{"formula": "CH3OH_ad on the ruthenium (10-15) facet already bearing Cp ligands at a surface density of 1.8 nm⁻²", "case": "lateral cell area: 1.69 nm²", "xc": "RPBE//rev-vdW-DF2", "remark": "the same calculation in rev-vdW-DF2 missed its lab check on clean surfaces; the clean surface's cell may differ in width", "change in adsorption energy from the clean surface (positive if weaker) [eV]": 0.26}